Computed values

## BaAg2Al3 in P6/mmm
optB88-vdW results
formation enthalpy: -0.30 eV per atom

## rhombohedral LaFeO3 in R-3c
r²SCAN results
unit-cell edge length a: 5.611 Å
cell length c: 13.44 Å
mass density: 6.599 g/cm3
⟨d_NN⟩: 2.088 Å
avg. distance from La to its 9 NNs: 2.662 Å
experimental value: LaFeO3 (orthorhombic, Pnma): density 6.63 g/cm³